Calculated properties

1. GeSnO4 [Cmmm, No. 65]: GW (G0W0 from PBEsol) calculated smallest direct gap 2.675 eV